Computed values

At the PET-OMat-S (machine-learned potential) level, ordered Sc0.5Ga0.5N (space group Pmm2, no. 25) shows a formation energy per atom of -0.96 eV per atom.

According to MN12-SX, Li6S2Se (space group I4/mmm) (+0.75% biaxial strain in the (001) plane) has a calculated E_gap of 3.97 eV.

According to DFT-r2SCAN, Ga3P2Bi (space group P3m1, no. 156) has a density of electronic states g(E) within roughly 0.2 eV on either side of the Fermi level of 0.096 states/eV per atom.

According to DFT-r2SCAN, BaScLiSSe2 (space group Cmcm, no. 63) (ε_biax = +2% in the (100) plane) has a volume of 24.2 Å^3/atom.

At the DFT-r2SCAN level, ordered AlP0.5As0.5 (space group P3m1, no. 156) (under uniaxial strain of +1.5% in the [0001] direction) shows a volume of 21.9 Å^3/atom.

At the DFT-PBEsol level, Cs3RbTeHI (space group I4mm) shows a bulk elastic modulus of 11 GPa.

At the DFT-PBEsol level, AgInAt4 (space group I-4, no. 82) shows a minimum optical phonon frequency ω_min at the Γ point (imaginary modes negative) of 19.75 1/cm.

According to optB86b-vdW+U, CaNi4O8 (space group R-3m, no. 166) (ε_biax = +1% in the (0001) plane) has a maximum spin magnetic moment on a single atom of 1.783 μ_B.

At the DFT-PBEsol level, Sc4In3N7 (space group R3m, no. 160) (remark: doubtful: two programs disagree under PBEsol) shows a κph ∥ c at 300 K of 6.430 W/m-K.

According to DFT-r2SCAN, Ag2H6N2IBr (space group Pm, no. 6) has a volume of 15.3 Å^3/atom.

According to DFT-PBEsol, Rb2NaLiS2 (space group P-4m2, no. 115) has a minimum optical phonon frequency ω_min at the Γ point (imaginary modes negative) of 65.93 1/cm, an orientation-averaged phonon thermal conductivity at 300 K of 1.036 W/m-K, a basal-plane (⊥ c) lattice thermal conductivity at T = 300 K of 1.067 W/m-K, a κph ∥ c at 300 K of 0.974 W/m-K, an isotropic average of the lattice thermal conductivity tensor at 300 K in the absence of isotopic disorder of 1.038 W/m-K and a mean clamped-ion dielectric constant of 3.754.

According to Stillinger-Weber (force field), Cd6SeTe5 (space group R3) has a bulk elastic modulus of 44 GPa.

According to DFT-PBEsol, HfSn3S5Se3 (space group R3m, no. 160) has a minimum optical phonon frequency ω_min at the Γ point (imaginary modes negative) of 23.55 1/cm, an orientation-averaged phonon thermal conductivity at 300 K of 1.424 W/m-K, a basal-plane (⊥ c) lattice thermal conductivity at T = 300 K of 1.268 W/m-K, a κph ∥ c at 300 K of 1.736 W/m-K and an isotropic average of the lattice thermal conductivity tensor at 300 K in the absence of isotopic disorder of 1.434 W/m-K.

At the DFT-PBEsol level, CsAlS2 (space group C2/c) (+1.6% uniaxial strain along [010]) shows a volume of 30.3 Å^3/atom.

According to PET-OMat-S (machine-learned potential), TaPt (space group P4/mmm, no. 123) has a formation energy per atom of -0.65 eV per atom.

At the DFT-HSE06 level, ordered Ga0.5Al0.5N (space group R-3m, no. 166) shows a volume of 8.8 Å^3/atom.

According to PBEsol+D3(BJ), RbHgInBr6 (space group P312) has an electron band mass of 0.48 m_e.

At the DFT-HSE06 level, CdHgZn2Te4 (space group P3m1, no. 156) shows a volume of 32.2 Å^3/atom.

At the r2SCAN+SOC level, W3N2 (space group R-3m) shows a formation energy per atom of 0.07 eV per atom.

According to SCAN+rVV10, PtIn2 (space group Fm-3m) (+2.25% uniaxial strain along [110]) has a calculated E_gap of 0.00 eV.

According to DFT-r2SCAN, PtO2F (space group C222_1, no. 20) (remark: doubtful: two programs disagree under PBEsol) has a density of electronic states g(E) within roughly 0.2 eV on either side of the Fermi level of 0.720 states/eV per atom.

According to DFT-r2SCAN, ordered Ti0.75Zr0.25 (space group Pmm2, no. 25) has a D_calc of 5.162 g/cc, an average distance from each atom to its closest neighbor of 2.936 angstrom, a cell length a of 3.037 angstrom, a b lattice parameter of 4.764 angstrom, a cell length c of 5.223 angstrom and an average distance from the Ti site to its 12 nearest neighbors of 2.987 angstrom.

According to DD-RSH-CAM, In2Ga3AlP6 (space group P-4m2) has a calculated E_gap of 2.13 eV.

According to r2SCAN+D3(BJ), Sr2Ca4TeSe2S3 (space group C2, no. 5) (remark: doubtful) has an electron band mass of 0.41 m_e.